DFT results

Task: estimate the DFT (LDA) result for B2 PdAl [No. 221].
Answer: elastic constant C44 92.62 GPa, Poisson's ratio (Hill average) 0.357, longitudinal speed of sound in a polycrystal 5.696 km/s, transverse speed of sound in a polycrystal 2.687 km/s and elastic Debye temperature 375.4 K

Q: What does SevenNet-0 (machine-learned potential) give for ordered Sc₀.₅In₀.₅N [No. 123]?
A: The elastic constant C44 is 91.79 GPa.

Task: estimate the PET-OMAD-S (machine-learned potential) result for ordered Mg₀.₅Zn₀.₅Li₃ [No. 123].
Answer: elastic constant C44 17.67 GPa, Poisson's ratio (Hill average) 0.327, longitudinal speed of sound in a polycrystal 4.550 km/s, transverse speed of sound in a polycrystal 2.306 km/s and elastic Debye temperature 294.6 K

Q: What does PET-OMAD-S+D3(BJ) (machine-learned potential) give for In2TeSe [R3m]?
A: The elastic constant C44 is 12.34 GPa and the Poisson's ratio (Hill average) is 0.294.

Q: What does SevenNet-0 (machine-learned potential) give for Ba₂SbF [No. 123]?
A: The elastic constant C44 is 9.58 GPa, the Poisson's ratio (Hill average) is 0.306, the longitudinal speed of sound in a polycrystal is 3.140 km/s, the transverse speed of sound in a polycrystal is 1.659 km/s and the elastic Debye temperature is 166.9 K.

Task: estimate the PET-OMat-S (machine-learned potential) result for ZnPtF₆ [No. 148].
Answer: elastic constant C44 36.22 GPa

Task: estimate the DFT-PBE result for Pb₂HgS₂Te [No. 156].
Answer: elastic constant C44 10.21 GPa, Poisson's ratio (Hill average) 0.390, longitudinal speed of sound in a polycrystal 2.102 km/s, transverse speed of sound in a polycrystal 0.893 km/s and elastic Debye temperature 93.18 K

Q: What does SevenNet-0 (machine-learned potential) give for Y₃InN₄ [No. 166]?
A: The elastic constant C44 is 54.34 GPa, the Poisson's ratio (Hill average) is 0.311, the longitudinal speed of sound in a polycrystal is 5.919 km/s, the transverse speed of sound in a polycrystal is 3.102 km/s and the elastic Debye temperature is 424.5 K.

Q: What does PET-OMAD-S (machine-learned potential) give for Hf₂ZrCN₂ [No. 156]?
A: The elastic constant C44 is 182.6 GPa, the Poisson's ratio (Hill average) is 0.234, the longitudinal speed of sound in a polycrystal is 6.243 km/s, the transverse speed of sound in a polycrystal is 3.677 km/s and the elastic Debye temperature is 532.4 K.

Task: estimate the MACE-MPA-0 (machine-learned potential) result for Cd₅Zn₂SSe₆ [No. 160].
Answer: elastic constant C44 12.91 GPa, Poisson's ratio (Hill average) 0.347, longitudinal speed of sound in a polycrystal 3.556 km/s, transverse speed of sound in a polycrystal 1.722 km/s and elastic Debye temperature 190.4 K

Task: estimate the PET-OMat-S (machine-learned potential) result for GaBN₂ [No. 160].
Answer: elastic constant C44 129.2 GPa, Poisson's ratio (Hill average) 0.273, Vickers hardness (empirical estimate) 18.31 GPa, longitudinal speed of sound in a polycrystal 8.706 km/s, transverse speed of sound in a polycrystal 4.865 km/s and elastic Debye temperature 781.1 K

Task: estimate the PET-OMat-S (machine-learned potential) result for RuCoNi₂ [No. 166].
Answer: elastic constant C44 94.35 GPa, Poisson's ratio (Hill average) 0.292, longitudinal speed of sound in a polycrystal 6.010 km/s, transverse speed of sound in a polycrystal 3.255 km/s and elastic Debye temperature 475.4 K